Formula  System  Method  Remark  C 2p character of the orbital vacated on vertical ionization [%]  Ni 3d character of the orbital vacated on vertical ionization [%]  C 2s character of the orbital vacated on vertical ionization [%]  Residual weight of the vertically ionized orbital after projecting out the occupied free-atom shells [%]  √⟨r²⟩ of the orbital emptied upon vertical ionization [angstrom]
gaseous NiMe2  name: dimethylnickel  ωB97M-V//ωB97X-D3(BJ)  a ground state's spin is unsure; spin-contaminated  81  6  6  5  2.0